Computed values

amorphous In-Zn-O with In:Zn = 1:2, Zn atom (bonded to 5 O; to 4 O without the defect; 3.92 Å from the defect) at interstitial H (charge -1; as H on metal; nearest metals Zn at 1.6 Å, In at 1.8 Å, Zn at 2.4 Å, Zn at 2.9 Å and Zn at 3.1 Å) by HSE06 on r2SCAN geometries (remark: such values missed their lab check; a learned potential made the glass; usually not the lowest form at this charge; the sign means little, as η is near 1) => ⁶⁷Zn quadrupole coupling constant (C_Q) -24.7 MHz
amorphous In-Ga-Zn oxide (In:Ga:Zn = 2:3:1), Zn atom (bonded to 4 O at 1.86 to 2.08 Å), defect-free, quenched sample 3 by r2SCAN meta-GGA (remark: such values missed their lab check; a learned potential made the glass; the sign means little, as η is near 1) => ⁶⁷Zn quadrupole coupling constant (C_Q) -23.4 MHz, asymmetry parameter η of the electric field gradient tensor 0.91
amorphous Ga-Zn-O with Ga:Zn = 1:1, Zn atom (bonded to 4 O; to 5 O without the defect; 2.70 Å from the defect) at an O vacancy (charge +2; the missing O was bonded to 1 Ga and 3 Zn; nearest metals Ga at 2.2 Å, Zn at 2.7 Å, Zn at 2.8 Å, Zn at 2.8 Å and Zn at 3.1 Å) by r2SCAN meta-GGA (remark: such values missed their lab check; a learned potential made the glass; includes a lasting rearrangement of the glass) => ⁶⁷Zn quadrupole coupling constant (C_Q) -16.8 MHz, asymmetry parameter η of the electric field gradient tensor 0.44
amorphous Ga-Zn oxide (Ga:Zn = 1:2), Zn atom (bonded to 3 O; to 4 O without the defect; 2.52 Å from the defect) at an O vacancy (charge +2; the missing O was bonded to 1 Ga and 3 Zn; nearest metals Zn at 2.1 Å, Zn at 2.3 Å, Zn at 2.5 Å, Ga at 3.1 Å and Zn at 3.3 Å) by r2SCAN meta-GGA (remark: such values missed their lab check; a learned potential made the glass; includes a lasting rearrangement of the glass) => ⁶⁷Zn quadrupole coupling constant (C_Q) 49.2 MHz, asymmetry parameter η of the electric field gradient tensor 0.66
amorphous Ga-Zn-O with Ga:Zn = 2:1, Zn atom (bonded to 4 O at 1.96 to 2.16 Å), defect-free quenched configuration #4 by r2SCAN meta-GGA (remark: such values missed their lab check; a learned potential made the glass; the sign means little, as η is near 1) => ⁶⁷Zn quadrupole coupling constant (C_Q) 17.2 MHz, asymmetry parameter η of the electric field gradient tensor 0.95
amorphous In-Zn-O with In:Zn = 1:5, Zn atom (neighbours O at 1.92, 2.01 and 2.03 Å; H at 1.66 Å; nearest metal Zn at 2.94 Å; 1.66 Å from the defect) at interstitial H (charge -1; as H on metal; nearest metals Zn at 1.7 Å, Zn at 1.8 Å, Zn at 2.2 Å, Zn at 2.7 Å and Zn at 2.7 Å) by r2SCAN meta-GGA (remark: such values missed their lab check; a learned potential made the glass; usually not the lowest form at this charge) => ⁶⁷Zn quadrupole coupling constant (C_Q) 30.7 MHz, asymmetry parameter η of the electric field gradient tensor 0.32
amorphous In-Ga-Zn-O (In:Ga:Zn = 1:4:1), Zn atom (neighbours O at 1.92, 1.92, 1.97 and 1.99 Å; nearest metal Ga at 3.10 Å; 3.15 Å from the defect) at interstitial H (charge +1; as a hydroxyl; nearest metals Ga at 2.3 Å, In at 2.8 Å, Ga at 3.0 Å, Zn at 3.1 Å and Ga at 3.2 Å) by LAK on r2SCAN geometries (remark: such values missed their lab check; a learned potential made the glass; includes a lasting rearrangement of the glass; the sign means little, as η is near 1) => ⁶⁷Zn quadrupole coupling constant (C_Q) 12.4 MHz, asymmetry parameter η of the electric field gradient tensor 0.97
amorphous In-Ga-Zn-O (In:Ga:Zn = 1:3:2), Zn atom (bonded to 4 O; 3.81 Å from the defect) (the higher in coupling of 2 such) at an O vacancy (charge 0; the missing O was bonded to 2 Ga and 1 Zn; nearest metals Ga at 1.5 Å, Ga at 1.6 Å, Zn at 1.9 Å, Ga at 3.5 Å and Zn at 3.5 Å) by HSE06 on r2SCAN geometries (remark: such values missed their lab check; a learned potential made the glass) => ⁶⁷Zn quadrupole coupling constant (C_Q) 22.6 MHz
amorphous Ga-Zn-O with Ga:Zn = 1:5, Zn atom (bonded to 4 O at 1.92 to 2.05 Å) (the higher in coupling of 2 such), defect-free quenched configuration #6 by r2SCAN meta-GGA (remark: such values missed their lab check; a learned potential made the glass) => ⁶⁷Zn quadrupole coupling constant (C_Q) 19.7 MHz, asymmetry parameter η of the electric field gradient tensor 0.17
amorphous In-Ga-Zn-O (In:Ga:Zn = 3:1:1), Zn atom (bonded to 4 O; 2.61 Å from the defect) at interstitial H (charge +1; as a hydroxyl; nearest metals In at 2.5 Å, Ga at 2.6 Å, Zn at 2.6 Å, In at 2.6 Å and In at 2.7 Å) by r2SCAN meta-GGA (remark: such values missed their lab check; a learned potential made the glass) => ⁶⁷Zn quadrupole coupling constant (C_Q) 25.6 MHz, asymmetry parameter η of the electric field gradient tensor 0.45
amorphous In-Ga-Zn-O (In:Ga:Zn = 3:2:1), Zn atom (bonded to 5 O at 1.97 to 2.16 Å), defect-free quenched configuration #6 by HSE06 on r2SCAN geometries (remark: such values missed their lab check; a learned potential made the glass; the sign means little, as η is near 1) => ⁶⁷Zn quadrupole coupling constant (C_Q) -18.2 MHz
amorphous In-Ga-Zn oxide (In:Ga:Zn = 5:1:6), Zn atom (bonded to 4 O; 2.31 Å from the defect) at interstitial H (charge -1; as a hydroxyl; nearest metals Zn at 2.3 Å, Zn at 2.6 Å, In at 2.7 Å, In at 2.9 Å and In at 2.9 Å) by HSE06 on r2SCAN geometries (remark: such values missed their lab check; a learned potential made the glass; it may ionize in a larger cell; metals trap two of the electrons, and in HSE06 such forms are almost never as stable as charge +1; includes a lasting rearrangement of the glass) => ⁶⁷Zn quadrupole coupling constant (C_Q) -18.3 MHz
amorphous In-Zn-O with In:Zn = 1:3, Zn atom (bonded to 4 O at 1.91 to 2.01 Å), defect-free quenched configuration #6 by HSE06 on r2SCAN geometries (remark: such values missed their lab check; a learned potential made the glass) => ⁶⁷Zn quadrupole coupling constant (C_Q) -19.9 MHz
amorphous In-Ga-Zn-O (In:Ga:Zn = 1:3:6), Zn atom (bonded to 4 O; 2.94 Å from the defect) at an O vacancy (charge +2; the missing O was bonded to 1 Ga and 2 Zn; nearest metals Zn at 2.3 Å, Zn at 2.4 Å, Ga at 2.5 Å, Zn at 2.9 Å and Ga at 3.0 Å) by HSE06 on r2SCAN geometries (remark: such values missed their lab check; a learned potential made the glass) => ⁶⁷Zn quadrupole coupling constant (C_Q) 30.1 MHz
amorphous In-Ga-Zn-O (In:Ga:Zn = 3:1:2), Zn atom (with a share of the trapped electrons; neighbours O at 2.05, 2.11, 2.11 and 2.33 Å; nearest metal Ga at 2.41 Å; 5.27 Å from the defect) at interstitial H (charge -1; as a hydroxyl; nearest metals Ga at 2.3 Å, In at 2.6 Å, In at 2.8 Å, In at 2.8 Å and Ga at 3.0 Å) by LAK on r2SCAN geometries (remark: such values missed their lab check; a learned potential made the glass; it may ionize in a larger cell; metals trap two of the electrons, and in HSE06 such forms are almost never as stable as charge +1) => ⁶⁷Zn quadrupole coupling constant (C_Q) -11.3 MHz, asymmetry parameter η of the electric field gradient tensor 0.49
amorphous In-Ga-Zn-O (In:Ga:Zn = 2:1:2), Zn atom (bonded to 4 O at 1.92 to 2.13 Å), defect-free quenched configuration #7 by HSE06 on r2SCAN geometries (remark: such values missed their lab check; a learned potential made the glass) => ⁶⁷Zn quadrupole coupling constant (C_Q) 27.3 MHz
amorphous In-Ga-Zn-O (In:Ga:Zn = 1:1:2), Zn atom (bonded to 4 O at 1.87 to 2.09 Å), defect-free quenched configuration #7 by r2SCAN meta-GGA (remark: such values missed their lab check; a learned potential made the glass) => ⁶⁷Zn quadrupole coupling constant (C_Q) -22.2 MHz, asymmetry parameter η of the electric field gradient tensor 0.64
amorphous In-Zn-O with In:Zn = 1:1, Zn atom (bonded to 4 O; to 5 O without the defect; 2.54 Å from the defect) at an O vacancy (charge +2; the missing O was bonded to 2 In and 2 Zn; nearest metals Zn at 2.1 Å, In at 2.3 Å, Zn at 2.5 Å, In at 3.0 Å and In at 3.6 Å) by HSE06 on r2SCAN geometries (remark: such values missed their lab check; a learned potential made the glass; includes a lasting rearrangement of the glass) => ⁶⁷Zn quadrupole coupling constant (C_Q) 18.8 MHz
amorphous In-Zn oxide (In:Zn = 2:1), Zn atom (bonded to 4 O; 3.67 Å from the defect) at two interstitial H from a split H2 (charge 0; as one H on metal and a hydroxyl; the metals nearest to either H are Zn at 1.6 Å, Zn at 2.4 Å, In at 2.5 Å, Zn at 2.6 Å and In at 2.7 Å) by LAK on r2SCAN geometries (remark: such values missed their lab check; a learned potential made the glass; the sign means little, as η is near 1) => ⁶⁷Zn quadrupole coupling constant (C_Q) -20.3 MHz
amorphous In-Ga-Zn-O (In:Ga:Zn = 5:1:3), Zn atom (bonded to 5 O; to 4 O without the defect; 2.87 Å from the defect) at an O vacancy with one H 3.8 Å away (charge -1; as H on metal; the missing O was bonded to 1 Ga and 2 Zn; the metals nearest to the vacant site are In at 1.6 Å, In at 1.8 Å, Zn at 1.9 Å, Zn at 3.5 Å and In at 3.6 Å) by HSE06 on r2SCAN geometries (remark: such values missed their lab check; a learned potential made the glass; it may ionize in a larger cell; metals trap two of the electrons, and in HSE06 such forms are almost never as stable as charge +1) => ⁶⁷Zn quadrupole coupling constant (C_Q) 17.6 MHz
amorphous In-Ga-Zn-O (In:Ga:Zn = 2:1:3), Zn atom (bonded to 4 O at 1.95 to 2.04 Å), defect-free quenched configuration #6 by HSE06 on r2SCAN geometries (remark: such values missed their lab check; a learned potential made the glass) => ⁶⁷Zn quadrupole coupling constant (C_Q) 20.3 MHz
amorphous In-Ga-Zn-O (In:Ga:Zn = 1:1:4), Zn atom (neighbours O at 1.85, 1.86 and 2.01 Å; nearest metal Zn at 2.86 Å; 2.15 Å from the defect) at an O vacancy (charge +2; the missing O was bonded to 1 In and 3 Zn; nearest metals Zn at 1.8 Å, Zn at 2.0 Å, Zn at 2.2 Å, In at 2.4 Å and Ga at 3.5 Å) by LAK on r2SCAN geometries (remark: such values missed their lab check; a learned potential made the glass; the sign means little, as η is near 1) => ⁶⁷Zn quadrupole coupling constant (C_Q) 45.0 MHz, asymmetry parameter η of the electric field gradient tensor 0.90
amorphous In-Ga-Zn-O (In:Ga:Zn = 1:2:1), Zn atom (bonded to 4 O; 3.43 Å from the defect) at interstitial H (charge -1; as a hydroxyl; nearest metals In at 2.5 Å, Zn at 2.6 Å, In at 2.7 Å, In at 2.7 Å and Zn at 2.8 Å) by LAK on r2SCAN geometries (remark: such values missed their lab check; a learned potential made the glass; it may ionize in a larger cell; metals trap two of the electrons, and in HSE06 such forms are almost never as stable as charge +1; includes a lasting rearrangement of the glass) => ⁶⁷Zn quadrupole coupling constant (C_Q) 36.9 MHz